Computed values

r2SCAN+rVV10 run on Sc2TaNbRu4Si4 (No. 6) (remark: doubtful: it includes the strain energy of another functional's geometry) finished: alloy formation enthalpy from the Pmn21 parent compounds ScTaRu2Si2 and ScNbRu2Si2 = -0.189 meV atom⁻¹